{"compound": "amorphous In-Ga-Zn oxide (In:Ga:Zn = 2:3:1)", "system": "O atom (bonded to 2 Ga and 1 Zn at 1.80 to 1.96 Å), defect-free, quenched sample 7", "method": "r²SCAN", "remark": "such values missed their lab check; a learned potential made the glass", "NQCC C_Q for ¹⁷O [MHz]": 4.99, "electric-field-gradient (EFG) asymmetry η": 0.54}
{"compound": "uncovered (110) surface of GeO₂ with the rutile structure", "system": "ordered monolayer of the phosphonic acid C18H39O3P (R-PO(OH)2 → RPO3H* + H*, R = octadecyl, H* on a surface anion), 2.8 molecules per nm², 1 per cell", "method": "BEEF-vdW on rev-vdW-DF2 geometries", "remark": "not checked against measurements; sensitive to the slab's thickness", "energy change per molecule on reaction of the gas with the uncoated surface (negative if energy is released) [eV]": -3.38}
{"compound": "aqueous-phase deprotonation step [La(C₆H₅O₇)(H₂O)₆] → [La(C₆H₅O₇)(OH)(H₂O)₅]⁻ + H⁺", "system": "ligand, in any protonation state: citrate", "method": "PBE0-D3(BJ)/SMD//B3LYP-D4 with 12 explicit outer waters", "remark": "the same calculation in ωB97M-V/SMD missed its lab check; the method's mean absolute error on like measurements is 2.2 log units", "pKa value at 25 °C": 10.5}
{"compound": "ZrSi₂", "space_group": "Cmcm", "system": "random substitution of zirconium by silicon, 5.9 per 100 lattice sites, or 18% of the Zr sites, atoms at rest, averaged over directions", "method": "PBEsol + Kubo-Greenwood", "remark": "many defects may have changed form on relaxing; not fully relaxed", "residual resistivity ρ_0 [μΩ-cm]": 137, "ρ_res/c (c = defect concentration) [μΩ cm per % of sites]": 23}
{"compound": "diamond cubic Si", "space_group": "Fd3̄m", "system": "iron interstitial paired with gold on a lattice site, charge 0, spin 3/2, about Cs symmetry, nucleus: Si with 4 Si at 2.35 to 2.41 Å and 1 Fe at 2.64 Å, 2.64 Å from the atom with the most spin", "method": "HSE06", "Voronoi spin population of the atom [electrons]": 0.008, "site-projected net spin of s character (PAW sphere) [electrons]": 0.002, "PAW-sphere p spin population of the atom [electrons]": 0.005}
{"compound": "Co", "space_group": "P6₃/mmc", "system": "decohesion at a (0001) layer of interstitial oxygen atoms, 4.78 O per nm² or 1 per 4 primitive cells of the plane, neutral cell, cut between atomic planes 1.98 Å apart, with O on the relaxed surface after cleaving", "method": "PBEsol", "work function Φ (of the face with O) [eV]": 5.57}
{"compound": "amorphous Ga-Zn oxide (Ga:Zn = 5:1)", "system": "O atom (bonded to 3 Ga and 1 Zn at 1.88 to 2.39 Å), defect-free, quenched sample 5", "method": "r²SCAN", "remark": "such values missed their lab check; a learned potential made the glass", "NQCC C_Q for ¹⁷O [MHz]": 3.02, "electric-field-gradient (EFG) asymmetry η": 0.82}
{"compound": "reaction Hf(CH3O)(MeCp)2(NH2)* → Hf(CH3O)(MeCp)2(NH)* + H* on Hf/N-terminated HfN(100)", "method": "optB88-vdW//rev-vdW-DF2", "remark": "this method puts whole depositions too far uphill", "reaction energy with each species adsorbed separately [eV]": -0.08}
{"compound": "corundum (Al₂O₃)", "system": "hafnium incorporated on the aluminum sublattice paired with calcium incorporated on the aluminum sublattice, charge -1, spin 1/2, about C3 symmetry, nucleus: O with 4 Al at 1.86 to 1.98 Å, 3.41 Å from the atom with the most spin, mean of 3 alike", "method": "PBEsol on HSE06 geometries", "isotropic ¹⁷O HFCC [MHz]": -17.1, "anisotropic part b of the ¹⁷O hyperfine interaction (A∥ = a_iso + 2b) [MHz]": -0.82, "¹⁷O quadrupole coupling constant [MHz]": 2.10, "Voronoi spin population of the atom [electrons]": 0.019}
{"compound": "hydroxylated monoclinic HfO₂(1̄11) with terminal and bridging OH densities of 2.3 and 2.3 nm⁻² respectively", "system": "band of the O-H stretch of OH bonded to Hf (one mode per cell) at the reacting site before the step O-H* + Ru(EtCp)(dmpd) → O-Ru(EtCp)* + Hdmpd (dmpd = 2,4-dimethylpentadienyl), 1.3 nm² cell", "method": "r2SCAN+rVV10", "remark": "such values missed their lab check in r2SCAN+rVV10", "harmonic vibrational frequency [1/cm]": 3809, "anharmonic vibrational frequency in the Morse approximation [1/cm]": 3623, "ω_harm (D in place of H) [1/cm]": 2772}
{"compound": "C on O's site with added H near the interface of amorphous Al2O3 on amorphous InGa3Zn2O8", "system": "1.0 Å into the amorphous InGa3Zn2O8 from interface 1", "method": "HSE06", "remark": "one site in one model", "net spin magnetic moment in charge state 0 [μB]": 1, "max. Hirshfeld spin per atom (C, q = 0) [μB]": 0.63}
{"compound": "interstitial H near the interface of Si3N4 on the polar faces of GaN", "system": "2.7 Å into the amorphous Si3N4 from interface 1, the Ga face, (0001), of GaN against Si3N4, bonded to 1 N at charge +2, bonded to 1 Si at charge -1", "method": "HSE06", "remark": "one site in one model; the defect moves or rebonds away from this site; the H stays a proton, with its electrons on the stack's own atoms; its depth differs with its charge; this method missed its lab check", "U_eff = E(q+1) + E(q−1) − 2E(q) at q = 0 [eV]": -0.68}
{"compound": "lanthanum-doped ZrO₂ in the polar Pca2_1 phase, La on 6.25% of cation sites with compensating V_O on 1.56% of O sites", "system": "(111) film at 0% biaxial strain, one quasi-random Zr30La2O63 cell, uniform polarization reversal with oxygen crossing the cation planes, through Pbcm", "method": "PBEsol", "remark": "not checked against measurements", "energy barrier for polarization reversal [meV per formula unit]": 126.8, "energy of the switched state relative to the initial state, with the dopant sites unchanged [meV per formula unit]": 4.6, "P_s = ΔP/2 along the c axis [μC/cm2]": 65.7}
{"compound": "GaN(10-10), with one NH2 on each top Ga and one H on each top N, after replacing 1.0 NH2 per nm² by Br", "system": "reaction NH2(surface) + HBr(g) → Br(surface) + NH3(g), 0.99 nm² cell", "method": "r2SCAN+rVV10", "remark": "not checked against measurements", "mean energy of reaction for building up this coverage from zero [eV]": -1.22}
{"compound": "interstitial H near the Ge(001)/HfO₂ interface", "system": "0.2 Å into the Ge from interface 1, the upper (001) face of Ge against HfO2, bonded to 1 O at charge +1, bonded to 1 O at charge -1", "method": "HISS", "remark": "one site in one model; one charge is only metastable; includes a wider rearrangement of the stack; its rebonding leaves an atom further out short of a bond; the same calculation in HSE06 missed its lab check", "trap energy E_T − E_V for the +1/0 transition, referenced to the Ge valence band [eV]": 3.45}
{"compound": "MoSi₂", "space_group": "P6₂22", "system": "C40 structure, in tension along [10-10], other stresses relaxed", "method": "r²SCAN", "remark": "treated as a metal, though r2SCAN gives it a small gap", "Mo-Si bond length (most elongated bond of this type) under a tensile strain of 12.5% [angstrom]": 3.091, "Mo-Si bond length (most elongated bond of this type) under a tensile strain of 13.9% [angstrom]": 3.147, "Mo-Si bond length (most elongated bond of this type) under a tensile strain of 15% [angstrom]": 3.192, "Mo-Si bond length (most elongated bond of this type) under a tensile strain of 16.2% [angstrom]": 3.244, "Mo-Si bond length (most elongated bond of this type) under a tensile strain of 17.5% [angstrom]": 3.307}